monoclinic zirconium(IV) oxide in No. 14, titanium–carbon defect pair (Ti_Zr–C_O) by r2SCAN (remark: the host may rearrange around C_O–Ti_Zr(+6); C_O–Ti_Zr(+6) may not be converged; C_O(+6) may not be converged) -> complex binding energy for (C_O–Ti_Zr)^+6 formed from C_O^+6 + Ti_Zr^0 (isolated defects minus complex) 0.70 eV
Fe2TiTe3 in P21/m by r2SCAN+rVV10 -> lattice strain on going from bulk to free-standing monolayer 0.0 %, centre-to-centre layer separation in the crystal 6.93 Å, nearest atom-pair distance across the interlayer gap 3.94 Å
Ag2HgSiS4(010) slab in No. 31, terminated by Ag2S2 over SiS by r2SCAN -> surface energy per unit area 0.21 J/m2
BaAg2CuV2O8 in No. 2 by r2SCAN -> closest V–O contact distance 1.68 Å, closest Cu–O contact distance 1.92 Å, closest Ag–O contact distance 2.31 Å, closest Ba–O contact distance 2.69 Å
Cs2Ni3S4 in No. 194, promethium at the nickel position (Pm_Ni), in the growth that favours it most by r2SCAN+rVV10 with HSE06 band edges -> ΔHf (EF = E_VBM + Eg/2) 3.32 eV
Ba4TiSb4 in P42/nmc, interstitial Sb, in the growth that favours it most by r2SCAN+rVV10 with HSE06 band edges (remark: further charges may be stable) -> ΔHf (EF = E_VBM + Eg/2) 1.58 eV
IrGa3(111) slab in No. 136, terminated by Ga over a half layer of Ga and 2 Ga by r2SCAN -> electron work function 4.43 eV
lead uranate in No. 57, missing oxygen atom (V_O), site 8e at 0.3 0.09 0.58 by r2SCAN with HSE06 band edges (remark: further charges may be stable) -> N_unpaired (q = +2) 0.00, N_unpaired (q = +1) 1